Calculated properties

1. Fe4Si (I4/m), non-spin-polarized: r²SCAN energy of formation 0.36 eV/atom
2. delafossite AuAlO2 (R-3m): HSE06 energy of formation -1.93 eV/atom
3. Cu2HgSnTe4 (I-42m): r2SCAN+rVV10 energy of formation -0.16 eV/atom
4. ordered Mg0.75Hg0.25Te (I-42m): r2SCAN+rVV10 energy of formation -0.80 eV/atom
5. Sc7Sn3N2 (I4/mmm): r²SCAN energy of formation -1.21 eV/atom
6. K2NaInAs2 (Ibam): HSE06 energy of formation -0.57 eV/atom
7. AgTiF6 (P-1): HSE06 energy of formation -2.67 eV/atom
8. NdCu3Ga4O12 (Im-3): r2SCAN+U energy of formation -1.79 eV/atom
9. D03 Fe3Ge: r²SCAN energy of formation -0.01 eV/atom
10. Si2Se (Cmcm): HSE06+D3 energy of formation -0.20 eV/atom
11. Mg2RhSi (P63/mmc): r²SCAN energy of formation -0.59 eV/atom
12. LiAg3O4 (P-43n): r²SCAN energy of formation -0.52 eV/atom
13. K5AgO2S (P4/mmm): optB86b-vdW energy of formation -1.12 eV/atom
14. LiNbB4 (P6/mmm): r²SCAN energy of formation -0.52 eV/atom
15. ScCoGa3 (Pm-3m): r²SCAN energy of formation -0.47 eV/atom
16. Ca2ZnAsN (Fmmm): HSE06 energy of formation -0.85 eV/atom
17. IrSi2 (Fm-3m): r²SCAN energy of formation -0.53 eV/atom
18. Ag2AlBSe4 (I-4): r²SCAN energy of formation -0.42 eV/atom
19. V4W3Al (Pmmm): r²SCAN energy of formation -0.13 eV/atom
20. Sb2TeCl (R-3m): r2SCAN+rVV10 energy of formation -0.39 eV/atom
21. Hf5Ge3 (I4/mcm): r²SCAN energy of formation -0.68 eV/atom
22. Fe4Ni5 (I4/mmm): r²SCAN energy of formation -0.09 eV/atom
23. CuAu-I Ga0.5Al0.5As: HSE06 energy of formation -0.53 eV/atom
24. Na3Ti2Si2O8(PO4) (Cc): HSE06 energy of formation -2.74 eV/atom